- HfN (Fm-3m), glide on (111) with slip vector 1/6[-1-12]: r²SCAN (remark: not checked against measurements) unstable stacking fault energy γ_usf with relaxation only normal to the slip plane 1440 mJ/m², normalized displacement at the GSFE curve maximum, with atoms relaxed only normal to the fault plane 0.55, ideal shear strength (atoms relaxed only normal to the slip plane) 24.19 GPa, γ-surface energy at the full slip vector, atoms relaxed only perpendicular to the slip plane 876 mJ/m²
- Si (P6_3/mmc), glide on (10-10) with slip vector 1/3[-12-10], narrowly spaced planes, interplanar spacing 1.11 Å: LDA on r2SCAN geometries (remark: not checked against measurements) unstable SFE with both in-plane and out-of-plane relaxation 2024 mJ/m²
- InAs (F-43m), slip by 1/2[1-10] on (111), in the shuffle set, with 10×10²⁰ free holes per cm³: LDA on r2SCAN geometries (remark: not checked against measurements) unstable stacking fault energy γ_usf with relaxation only normal to the slip plane 747 mJ/m²
- Cu3Ge (Pmmn), [100](010) slip, interplanar spacing at the slip plane 2.08 Å, lattice parameters b < c < a: PBEsol on r2SCAN geometries (remark: not checked against measurements) unstable SFE with both in-plane and out-of-plane relaxation 415 mJ/m²
- SiC (P6_3mc), glide on (0001) with slip vector 1/3[2-1-10], 4H polytype, shuffle set, 2% biaxial tensile strain: r²SCAN (remark: not checked against measurements) unstable SFE with both in-plane and out-of-plane relaxation 4041 mJ/m², normalized displacement at the GSFE curve maximum, with sideways relaxation also allowed 0.5
- AuCu3 (Pm-3m), glide on (111) with slip vector 1/2[1-10], interplanar spacing at the slip plane 2.19 Å, 2% biaxial compressive strain in the slip plane: r²SCAN (remark: not checked against measurements) unstable SFE with both in-plane and out-of-plane relaxation 272 mJ/m², normalized displacement at the GSFE curve maximum, with sideways relaxation also allowed 0.73
- ZnO (P63mc), slip by 1/3[-1-123] on (11-22), between atomic planes 1.04 Å apart: HSE06 on r2SCAN geometries (remark: not checked against measurements) unstable stacking fault energy γ_usf with relaxation only normal to the slip plane 1666 mJ/m²
- BAs (F-43m), slip by 1/2[1-10] on (111), in the shuffle set, under 3% compressive strain along the plane's normal, counting the work against that constant stress: r²SCAN (remark: not checked against measurements) unstable SFE with both in-plane and out-of-plane relaxation 3182 mJ/m², normalized displacement at the GSFE curve maximum, with sideways relaxation also allowed 0.5
- ScAl3 (Pm-3m), glide on (111) with slip vector 1/6[11-2], interplanar spacing 2.36 Å at the slip plane: LDA on r2SCAN geometries (remark: not checked against measurements) unstable stacking fault energy γ_usf with relaxation only normal to the slip plane 614 mJ/m², γ-surface energy at the full slip vector, atoms relaxed only perpendicular to the slip plane 568 mJ/m²
- ZnS (F-43m), glide on (111) with slip vector 1/6[11-2], glide set, εzz = +3% with z normal to the slip plane, energies as enthalpies at the resulting constant σzz: r²SCAN (remark: not checked against measurements) unstable stacking fault energy γ_usf with relaxation only normal to the slip plane 675 mJ/m², normalized displacement at the GSFE curve maximum, with atoms relaxed only normal to the fault plane 0.5, ideal shear strength (atoms relaxed only normal to the slip plane) 10.31 GPa, γ-surface energy at the full slip vector, atoms relaxed only perpendicular to the slip plane 6.2 mJ/m²
- Ir (Fm-3m), glide on (111) with slip vector 1/6[11-2], 2% biaxial compressive strain in the plane: PBEsol on r2SCAN geometries (remark: not checked against measurements) unstable stacking fault energy γ_usf with relaxation only normal to the slip plane 716 mJ/m², γ-surface energy at the full slip vector, atoms relaxed only perpendicular to the slip plane 403 mJ/m²
- GaP (P6_3mc), [0001](10-10) slip, interplanar spacing 2.22 Å at the slip plane: LDA on r2SCAN geometries (remark: not checked against measurements) unstable stacking fault energy γ_usf with relaxation only normal to the slip plane 1662 mJ/m²